{"formula": "MgZn2Se2Te", "sg": "Imm2", "case": "(100) surface, 6.2 Å film", "xc": "r2SCAN", "ionization potential [eV]": 5.87}
{"formula": "Bi2K3Na3(11-20)", "sg": "P3m1", "case": "14.1 Å film", "xc": "PBEsol", "ionization potential [eV]": 2.74}
{"formula": "Bi2I2SSe", "sg": "Pm", "case": "sheet, 1 layer", "xc": "TASK", "remark": "doubtful", "ionization potential [eV]": 6.44}
{"formula": "I2In(001)", "sg": "Pnna", "case": "16.6 Å film", "xc": "r2SCAN", "ionization potential [eV]": 6.33}
{"formula": "Ca2N3Nb(001)", "sg": "C2/c", "case": "10.5 Å film", "xc": "TASK", "ionization potential [eV]": 3.24}
{"formula": "Al5AsPSb3(010)", "sg": "Imm2", "case": "6.3 Å film", "xc": "r2SCAN", "ionization potential [eV]": 5.05}
{"formula": "Mo3S5Te", "case": "sheet", "xc": "PBEsol", "remark": "doubtful", "ionization potential [eV]": 5.33}
{"formula": "K2NaBi", "sg": "P63/mmc", "case": "(10-10) surface, 9.8 Å film", "xc": "MS0", "ionization potential [eV]": 2.44}
{"formula": "AsBiIn2(110)", "sg": "I-42d", "case": "9.2 Å film", "xc": "r2SCAN+D3(BJ)", "ionization potential [eV]": 4.68}
{"formula": "AgCl(11-20)", "sg": "R3m", "case": "4.2 Å film", "xc": "rev-vdW-DF2", "ionization potential [eV]": 6.32, "measured": "AgCl (Fm-3m): ionisation energy = 6 eV (photoemission threshold)"}
{"formula": "Hf3Zr2S4Se6", "case": "sheet", "xc": "PBEsol", "ionization potential [eV]": 5.69}
{"formula": "Ga4InP5(11-20)", "sg": "R3m", "case": "7.8 Å film", "xc": "LDA", "ionization potential [eV]": 5.49}
{"formula": "AgGaMg2S4(100)", "sg": "I-42m", "case": "8.5 Å film", "xc": "PBEsol", "ionization potential [eV]": 6.26}
{"formula": "BaHfSe3(110)", "sg": "Cmcm", "case": "10.0 Å film", "xc": "PBEsol", "ionization potential [eV]": 5.15}
{"formula": "SnGeBi2Se5", "sg": "Cm", "case": "(010) surface, 11.6 Å film", "xc": "HSE06", "ionization potential [eV]": 5.02}
{"formula": "BaI4", "sg": "P-1", "case": "(100) surface, 11.5 Å film", "xc": "LDA", "ionization potential [eV]": 6.21}
{"formula": "RaTe(110)", "sg": "Fm-3m", "case": "12.6 Å film", "xc": "PBEsol", "ionization potential [eV]": 3.80}
{"formula": "Cd5S2Se3(100)", "sg": "C2", "case": "4.7 Å film", "xc": "HSE06", "ionization potential [eV]": 6.52}
{"formula": "Cs2H5N(010)", "sg": "Cm", "case": "6.6 Å film", "xc": "TASK", "ionization potential [eV]": 3.38}
{"formula": "BrOSc", "case": "substitutional Lu impurity at the Sc site in a sheet, 1 in 8", "xc": "LDA", "ionization potential [eV]": 7.40}
{"formula": "BeHg4Te5", "case": "(010) film, about 9 Å thick (on the ordered crystal's own axes)", "xc": "GAM", "ionization potential [eV]": 4.85}
{"formula": "K2Pd3Te4", "sg": "Fmmm", "case": "(001) surface, 20.2 Å film", "xc": "HSE06", "ionization potential [eV]": 3.95}
{"formula": "K5P2Rb(11-20)", "sg": "P3m1", "case": "5.7 Å film", "xc": "PBEsol", "ionization potential [eV]": 1.93}
{"formula": "Cl3LiZn", "sg": "C2/m", "case": "sheet, 1 layer", "xc": "r2SCAN+D4", "ionization potential [eV]": 8.26}
{"formula": "Al2AsBP2(11-20)", "sg": "P3m1", "case": "9.2 Å film", "xc": "LDA", "ionization potential [eV]": 5.34}
{"formula": "Mo2Se3Te", "case": "S substituting for Se (site 2 of 3) in a sheet, 1 in 18", "xc": "r2SCAN", "remark": "doubtful", "ionization potential [eV]": 5.63}
{"formula": "CoH6LiNa2(110)", "sg": "Fm-3m", "case": "4.9 Å film", "xc": "HSE06", "ionization potential [eV]": 5.96}
{"formula": "AgPbAsS3", "sg": "P21/c", "case": "(001) surface, 10.9 Å film", "xc": "HISS+SOC", "ionization potential [eV]": 6.27}
{"formula": "pyrite-type N2Sn(001)", "case": "7.6 Å film", "xc": "PBEsol", "ionization potential [eV]": 4.16}
{"formula": "Au3O6Tl", "sg": "C2/m", "case": "sheet, 2 layers", "xc": "r2SCAN+D3(BJ)", "ionization potential [eV]": 6.86}
{"formula": "VMoF6", "sg": "R-3", "case": "(10-10) surface, 7.4 Å film", "xc": "r2SCAN+rVV10", "ionization potential [eV]": 6.47}
{"formula": "As4Ga2In3Sb(010)", "sg": "Cm", "case": "6.4 Å film", "xc": "PBEsol", "ionization potential [eV]": 4.92}